O-covered Mo(110) (0.50 ML, threefold sites, 2×1), surface Mo atom (bonded to 2 O and 10 Mo, and to Br of the adsorbate; 1.1 Å below the adsorbate-free surface's top heavy atom) beside reacted HBr (split into Br (on Mo) and H (on Mo)), areal coverage of 0.89 per square nanometer by PBEsol ΔSCF on r2SCAN+rVV10 geometries (remark: other products may be lower) → Mo 3d5/2 core-level binding energy relative to E_F (calibrated against one experimental peak) 228.28 eV, Mo 3d5/2 CLS relative to the substrate component 0.39 eV
amorphous InGaZnO4 of low density (5.24 g/cm³), O atom (bonded to 1 In and 2 Ga; 2.79 Å from the defect) at an O vacancy holding two H (charge +2; as one H on metal and a hydroxyl; the missing O was bonded to 2 In and 1 Ga; nearest metals Ga at 1.8 Å, In at 2.3 Å, In at 2.4 Å, Ga at 3.2 Å and In at 3.4 Å) by r²SCAN (remark: not checked against measurements; a learned potential made the glass; without the cell's charged background, about 0.2 eV higher per unit of positive charge; with the core hole its sign may differ) → O 1s binding energy shift in the initial-state approximation, relative to the O mean in the pristine film 0.52 eV, initial-state contribution to the O 1s binding energy shift, referenced to the same atom with no defect present 0.12 eV
Si(110) slab with the remaining surface sites capped by H atoms, reaction GeH3SiH3(g) → GeH2SiH3* + H* (dissociative adsorption) at two bonded surface atoms (bare Si and bare Si), 1.25 nm² supercell by transition-state theory on HSE06-D3(BJ)//r2SCAN+rVV10 (remark: r2SCAN+rVV10 missed its lab check on barriers) → log10 of the reaction rate per free site (s⁻¹) from the gas phase at 1 Torr and 400 °C 3.2, log10 of the reaction rate per free site (s⁻¹) from the gas phase at 1 Torr and 600 °C 2.8, log10 of the reaction rate per free site (s⁻¹) from the gas phase at 1 Torr and 800 °C 2.6, log10 of the reaction rate per free site (s⁻¹) from the gas phase at 1 Torr and 1000 °C 2.5, lg(k/s⁻¹) for passage over the barrier from the adsorbed state at 400 °C 9.9, lg(k/s⁻¹) for passage over the barrier from the adsorbed state at 600 °C 10.5
the aqueous cleavage of the Si-Si bond of SiH3-SiH3 (a cluster model of silicon) by acid hydrolysis with H3O⁺, 3 further explicit waters, etchant at 1 mol/L, direct path with no adduct by ωB97M-V/SMD//B3LYP-D4 (remark: this method missed its lab check; probably too high, as the hydronium must stay beside the bond) → ΔE‡_elec(gas) contribution to ΔG‡ (25 °C) 157.1 kJ mol⁻¹, solvation contribution to the Gibbs free energy of activation (implicit solvent, 25 °C) -34.5 kJ mol⁻¹, vibrational zero-point term in the activation Gibbs energy at T = 25 °C -1.2 kJ mol⁻¹, thermal correction to ΔH‡ at 25 °C (ZPE not included) -4.2 kJ mol⁻¹, contribution of the entropy of activation to ΔG‡ at 25 °C (−TΔS‡) 55.4 kJ mol⁻¹